Calculated properties

crystal; space group; theory; remark; result
Mg3AuAl3Si2; P-62m; r²SCAN; -; "crystal density 4.282 g/cm³; ⟨d_NN⟩ 2.623 angstrom; a 6.683 angstrom; unit-cell edge length c 4.081 angstrom; mean distance d_avg of the 9 nearest atoms from the Au site 2.677 angstrom"
Mg2LaYZn4In2; C222; r²SCAN; -; "crystal density 5.890 g/cm³; ⟨d_NN⟩ 2.710 angstrom; a 6.145 angstrom; unit cell dimension b 11.51 angstrom; unit-cell edge length c 6.120 angstrom; average bond length from La to its 16 closest atoms 3.449 angstrom"
ZnCd2C3N6; C2/m; r²SCAN; -; "crystal density 4.622 g/cm³; ⟨d_NN⟩ 1.497 angstrom; a 5.967 angstrom; unit cell dimension b 10.34 angstrom; unit-cell edge length c 5.174 angstrom; β angle of the conventional unit cell 112.6 degrees"
V3Re2WP6; P-31m; r²SCAN; -; "crystal density 9.106 g/cm³; ⟨d_NN⟩ 2.389 angstrom; a 5.488 angstrom; unit-cell edge length c 6.256 angstrom; average bond length from W to its 6 closest atoms 2.444 angstrom; average bond length from Re to its 6 closest atoms 2.438 angstrom"
BaAlBSnO6; R3; r²SCAN; -; "crystal density 4.621 g/cm³; ⟨d_NN⟩ 1.698 angstrom; a 5.183 angstrom; unit-cell edge length c 18.07 angstrom; average bond length from B to its 3 closest atoms 1.402 angstrom; average bond length from Al to its 3 closest atoms 1.697 angstrom"
Sc5GaN6; P2/m; r²SCAN; -; "crystal density 4.729 g/cm³; ⟨d_NN⟩ 2.210 angstrom; a 5.476 angstrom; unit cell dimension b 3.150 angstrom; unit-cell edge length c 7.706 angstrom; β angle of the conventional unit cell 90.69 degrees"
KAgTe; P-6m2; r²SCAN; -; "crystal density 4.686 g/cm³; ⟨d_NN⟩ 3.068 angstrom; a 4.766 angstrom; unit-cell edge length c 4.945 angstrom; mean distance d_avg of the 12 nearest atoms from the K site 3.699 angstrom"
Ti5Zr; P-62m; r²SCAN; -; "crystal density 4.986 g/cm³; ⟨d_NN⟩ 2.910 angstrom; a 5.193 angstrom; unit-cell edge length c 4.713 angstrom; mean distance d_avg of the 12 nearest atoms from the Zr site 2.992 angstrom"
Zn7Se3Te4; R3m; r²SCAN; -; "crystal density 5.490 g/cm³; ⟨d_NN⟩ 2.529 angstrom; a 4.194 angstrom; unit-cell edge length c 71.77 angstrom; mean distance d_avg of the 4 nearest atoms from the Zn site 2.568 angstrom"
Li2Sc2Se3Te; C2; r²SCAN; -; "crystal density 3.448 g/cm³; ⟨d_NN⟩ 2.602 angstrom; a 13.47 angstrom; unit cell dimension b 6.130 angstrom; unit-cell edge length c 6.130 angstrom; β angle of the conventional unit cell 117.0 degrees"
Mg3O2Se; Cc; HSE; -; "crystal density 3.310 g/cm³; ⟨d_NN⟩ 2.066 angstrom; a 5.998 angstrom; unit cell dimension b 10.84 angstrom; unit-cell edge length c 5.874 angstrom; β angle of the conventional unit cell 104.9 degrees"
HfSiC2; Pmc2_1; r²SCAN; -; "crystal density 7.556 g/cm³; ⟨d_NN⟩ 1.946 angstrom; a 3.340 angstrom; unit cell dimension b 6.154 angstrom; unit-cell edge length c 4.932 angstrom; mean distance d_avg of the 5 nearest atoms from the Hf site 2.278 angstrom"
Pb2MgSn2S5; R-3m; r²SCAN; -; "crystal density 5.763 g/cm³; ⟨d_NN⟩ 2.857 angstrom; a 4.068 angstrom; unit-cell edge length c 50.45 angstrom; mean distance d_avg of the 6 nearest atoms from the Mg site 2.721 angstrom"
LiSi2P3; Imm2; r²SCAN; -; "crystal density 2.273 g/cm³; ⟨d_NN⟩ 2.250 angstrom; average bond length from Li to its 4 closest atoms 2.427 angstrom"
Be2SnGeP2As2; C2; HSE; -; "crystal density 4.439 g/cm³; ⟨d_NN⟩ 2.264 angstrom; a 7.620 angstrom; unit cell dimension b 10.84 angstrom; unit-cell edge length c 5.388 angstrom; β angle of the conventional unit cell 135.0 degrees"
Cd4SSe2Te; Cmmm; GGA-PBEsol; doubtful; crystal density 6.998 g/cm³